Computed values

1. Al1 Cu2 In1 S2 Se2 [C2, #5], neutral copper vacancy (VCu) (site 1 of 2), vs. pure elements, 32 atoms/cell: MACE-MPA-0+D3(BJ) (machine-learned potential) formation energy 0.14 eV
2. O8 Sc1 Ta2 Y1 [P2, #3], neutral tantalum vacancy (VTa) (site 2 of 2), vs. pure elements, 24 atoms/cell: PET-OMat-S (machine-learned potential) formation energy 17.18 eV
3. Ni1 Y2 Zn7 [P-4m2, #115], neutral zinc self-interstitial (Zn_{i}), vs. pure elements, 30 atoms/cell: HSE (remark: doubtful: it includes the strain energy of another functional's geometry) formation energy 0.57 eV
4. Ti3VTe6 [R-3], neutral Ti vacancy (6-fold site), 30-atom cell, from the pure elements: r²SCAN formation energy 2.44 eV
5. CsCuC2 [P42/mmc], neutral C vacancy, 32-atom cell, from the pure elements: r²SCAN formation energy 3.91 eV
6. Al1 Ir1 Mo5 Ru1 [Pmm2, #25], neutral iridium vacancy (VIr), vs. pure elements, 32 atoms/cell: r²SCAN+SOC (remark: doubtful: it includes the strain energy of another functional's geometry) formation energy 4.00 eV
7. Cl4 Os1 [Cmmm, #65], neutral chlorine vacancy (VCl) (2-fold site), supercell of 30 atoms, under osmium-rich conditions: rVV10 formation energy 2.29 eV
8. C4 Ga1 Ti8 [I4/m, #87], neutral interstitial oxygen (O_{i}), vs. pure elements, 26 atoms/cell: GGA-PBEsol formation energy -4.26 eV